Computed values

harmonic transition-state theory on optB88-vdW//rev-vdW-DF2 gives the decomposition of surface-bound RuCl4 to surface-bound RuCl3 and Cl on Ru(0001) with 5.9 coadsorbed CH3 per nm² (slab cell with a surface area of 1.02 nm²) (remark: the same calculation in rev-vdW-DF2 missed its lab check on clean surfaces' barriers; the saddle has no imaginary mode on a rigid slab; the layer rearranges into a higher form than its reference, and a lower one may exist; may be too fast, as any rise to the separated fragments isn't counted) a log10(k_f/s⁻¹) at 200 °C of 10.2, a log10(k_f/s⁻¹) at 300 °C of 10.7, a log10(k_f/s⁻¹) at 400 °C of 11.0 and a log10 of the reactive sticking coefficient at 300 °C, neglecting site blocking by the layer of 0.0.
harmonic transition-state theory on optB88-vdW//rev-vdW-DF2 predicts that the surface reaction SiH2I(ads) → SiH2(ads) + I(ads) on ScSi(010) with mixed Sc/Si termination (c < a < b) (remark: the same calculation in rev-vdW-DF2 missed its lab check on barriers; a bond is so stretched that an adsorbate may be little more than its pieces) has a log10(k_f/s⁻¹) at 200 °C of 11.7, a log10(k_f/s⁻¹) at 300 °C of 11.9 and a log10(k_f/s⁻¹) at 400 °C of 12.1.
harmonic transition-state theory on rev-vdW-DF2 gives the reaction Al(CH3CH(CH2)CH3)3* → Al(CH3CH(CH2)CH3)2* + CH3CH(CH2)CH3* on Al/Sc-terminated Al3Sc(111) precovered with 2.0 Me-amd per nm² (2.03 nm² cell, Me-amd: N,N'-dimethylacetamidinate) (remark: this method missed its lab check on clean surfaces' barriers; the layer rearranges into a higher form than its reference, and a lower one may exist; may be too fast, as any rise to the separated fragments isn't counted) a log10(k_f/s⁻¹) at 200 °C of 7.0, a log10(k_f/s⁻¹) at 300 °C of 7.9, a log10(k_f/s⁻¹) at 400 °C of 8.5 and a log10 of the reactive sticking coefficient at 300 °C, neglecting site blocking by the layer of -6.0.
harmonic transition-state theory on rev-vdW-DF2 gives the reaction Ir(CH2CHCH2)(CO)* → Ir(CH2CHCH2)* + CO* on Ir(100) (remark: this method missed its lab check on barriers) a log10(k_f/s⁻¹) at 200 °C of 9.6, a log10(k_f/s⁻¹) at 300 °C of 10.3, a log10(k_f/s⁻¹) at 400 °C of 10.8 and a log10 k_b (s⁻¹ per site, unit coverages) at 300 °C of 9.5.
harmonic transition-state theory on rev-vdW-DF2 gives the reaction MoH2Cp2* + H* → MoH2(Cp)* + CpH* on Mo(321) precovered with 10.8 H per nm² (slab cell with a surface area of 1.67 nm²) (remark: this method missed its lab check on clean surfaces' barriers; an adsorbate's ring lies on the surface, and has nearly left its metal; a lower path, on which other bonds change too, may exist; only an estimate, as no saddle converged; may be too fast, as any rise to the separated fragments isn't counted) a log10 of the forward rate coefficient in s⁻¹ per surface site at 200 °C, for unit coverages of the reactants of -8.3, a log10 of the forward rate coefficient in s⁻¹ per surface site at 300 °C, for unit coverages of the reactants of -4.4 and a log10 of the forward rate coefficient in s⁻¹ per surface site at 400 °C, for unit coverages of the reactants of -1.7.
harmonic transition-state theory on rev-vdW-DF2 predicts that the reaction CH2CHCHC* → CHCHCHC* + H* on Si/Ti-terminated C54-TiSi2(131) (axes a < b < c) (remark: this method missed its lab check on barriers; the barrier may be far too high, as the path may not begin at the reactant's lowest pose) has a log10(k_f/s⁻¹) at 200 °C of 2.4, a log10(k_f/s⁻¹) at 300 °C of 4.2, a log10(k_f/s⁻¹) at 400 °C of 5.5 and a log10 k_b (s⁻¹ per site, unit coverages) at 300 °C of 3.2.
harmonic transition-state theory on RPBE//rev-vdW-DF2 gives the reaction Si2Cl6* → 2 SiCl3* on Ni/Si-terminated NiSi(111) precovered with 1.9 Me-amd per nm² (1.54 nm² cell, Me-amd: N,N'-dimethylacetamidinate) (remark: the search may have missed a lower arrangement of the layer; only an estimate, as no saddle converged; may be too fast, as any rise to the separated fragments isn't counted; the reactant is unbound in this method, so this means little) a log10(k_f/s⁻¹) at 200 °C of -0.8, a log10(k_f/s⁻¹) at 300 °C of 1.5 and a log10(k_f/s⁻¹) at 400 °C of 3.1.
harmonic transition-state theory on optB88-vdW//rev-vdW-DF2 gives AlH(CH3)Cl* → AlH(CH3)* + Cl* on Al/Ru-terminated RuAl(110) (remark: the same calculation in rev-vdW-DF2 missed its lab check on barriers) a log10(k_f/s⁻¹) at 200 °C of 11.4, a log10(k_f/s⁻¹) at 300 °C of 11.6, a log10(k_f/s⁻¹) at 400 °C of 11.8, a log10 k_b (s⁻¹ per site, unit coverages) at 300 °C of 10.7 and a log10 of the fraction of gas-phase collisions with the surface that lead to reaction at 300 °C of 0.0.
harmonic transition-state theory on rev-vdW-DF2 predicts that CHCCHCHCCH(ads) → CHCCHCHCC(ads) + H(ads) on the Rh(100) surface (remark: this method missed its lab check on barriers) has a log10(k_f/s⁻¹) at 200 °C of 6.4, a log10(k_f/s⁻¹) at 300 °C of 7.7, a log10(k_f/s⁻¹) at 400 °C of 8.5, a log10 k_b (s⁻¹ per site, unit coverages) at 300 °C of 6.9 and a log10 of the fraction of gas-phase collisions with the surface that lead to reaction at 300 °C of 0.0.
harmonic transition-state theory on RPBE//rev-vdW-DF2 predicts that the reaction ZrCl4* + Al* → ZrCl3* + AlCl* on Al-terminated D023-ZrAl3(110) (remark: the saddle is only one stage's, and another may be higher; the barrier may be too low, as DFT didn't follow the whole path; DFT didn't follow the whole path) has a log10 of the forward rate coefficient in s⁻¹ per surface site at 200 °C, for unit coverages of the reactants of 2.1, a log10 of the forward rate coefficient in s⁻¹ per surface site at 300 °C, for unit coverages of the reactants of 3.9, a log10 of the forward rate coefficient in s⁻¹ per surface site at 400 °C, for unit coverages of the reactants of 5.2 and a log10 k_b (s⁻¹ per site, unit coverages) at 300 °C of 8.0.
harmonic transition-state theory on rev-vdW-DF2 predicts that the surface reaction SiH2I2* → SiHI2* + H* on silicon-terminated CoSi2(111) precovered with 3.6 CO/nm² (slab cell with a surface area of 1.12 nm²) (remark: this method missed its lab check on clean surfaces' barriers) has a log10(k_f/s⁻¹) at 200 °C of 6.3, a log10(k_f/s⁻¹) at 300 °C of 7.4, a log10(k_f/s⁻¹) at 400 °C of 8.1, a log10 k_b (s⁻¹ per site, unit coverages) at 300 °C of 2.4 and a log10 of the reactive sticking coefficient at 300 °C, neglecting site blocking by the layer of -4.7.
harmonic transition-state theory on rev-vdW-DF2 gives the reaction AlH2(iPr-amd)* → AlH2* + iPr-amd* on Al/Cu-terminated θ-CuAl2(101) (iPr-amd: N,N'-diisopropylacetamidinate) (remark: this method missed its lab check on barriers) a log10(k_f/s⁻¹) at 200 °C of 1.5, a log10(k_f/s⁻¹) at 300 °C of 3.4, a log10(k_f/s⁻¹) at 400 °C of 4.7, a log10 k_b (s⁻¹ per site, unit coverages) at 300 °C of 4.1 and a log10 of the fraction of gas-phase collisions with the surface that lead to reaction at 300 °C of -4.1.
harmonic transition-state theory on rev-vdW-DF2 gives the reaction cyclo[CCHCHCHCH]* → cyclo[CCCHCHCH]* + H* on Si-terminated PtSi(011) (axes b < a < c) precovered with 12.7 Pt per nm² (slab cell with a surface area of 1.58 nm²) (remark: this method missed its lab check on clean surfaces' barriers; the surface itself rearranges; the layer rearranges into a lower form than its reference; an adsorbed state may be short-lived; the layer has a lower arrangement that the search missed; counts from the reactant's rearranged layer; the top may be too high, as its layer is in a higher form than the reactant's; the layer is metastable) a log10(k_f/s⁻¹) at 200 °C of 3.0, a log10(k_f/s⁻¹) at 300 °C of 4.9 and a log10(k_f/s⁻¹) at 400 °C of 6.1.
harmonic transition-state theory on RPBE//rev-vdW-DF2 predicts that cleavage of hydrogen from surface-bound CH2CH2N(CH2)CH2, with CH2CHN(CH2)CH2 and H both staying adsorbed, on Ni2Al3(10-11) terminated by aluminum has a log10(k_f/s⁻¹) at 200 °C of 4.0, a log10(k_f/s⁻¹) at 300 °C of 5.6, a log10(k_f/s⁻¹) at 400 °C of 6.8 and a log10 k_b (s⁻¹ per site, unit coverages) at 300 °C of 4.5.
harmonic transition-state theory on RPBE//rev-vdW-DF2 predicts that the reaction Ni(CH2CHCH2)2* → Ni(CH2CHCH2)(CH2CHCH)* + H* on Al-terminated NiAl(100) has a log10(k_f/s⁻¹) at 200 °C of 6.2, a log10(k_f/s⁻¹) at 300 °C of 7.5, a log10(k_f/s⁻¹) at 400 °C of 8.4, a log10 k_b (s⁻¹ per site, unit coverages) at 300 °C of -0.1 and a log10 of the fraction of gas-phase collisions with the surface that lead to reaction at 300 °C of 0.0.
harmonic transition-state theory on optB88-vdW//rev-vdW-DF2 gives the reaction Al(C2H5)3* → Al(C2H5)2* + C2H5* on Al-terminated γ-TiAl(110) precovered with 2.9 CH3CH(CH3)O per nm² (slab cell with a surface area of 1.37 nm²) (remark: the same calculation in rev-vdW-DF2 missed its lab check on clean surfaces' barriers; it may split as it lands; the saddle has no imaginary mode on a rigid slab; may be too fast, as any rise to the separated fragments isn't counted) a log10(k_f/s⁻¹) at 200 °C of 9.3, a log10(k_f/s⁻¹) at 300 °C of 9.7 and a log10(k_f/s⁻¹) at 400 °C of 9.9.
harmonic transition-state theory on RPBE//rev-vdW-DF2 predicts that cyclo[CCCHCHCHCH]_ad → CCHCHCHCHC_ad on the (111) surface of Pt has a log10(k_f/s⁻¹) at 200 °C of -1.0, a log10(k_f/s⁻¹) at 300 °C of 1.5, a log10(k_f/s⁻¹) at 400 °C of 3.2 and a lg(k_rev/s⁻¹) at 300 °C of 0.8.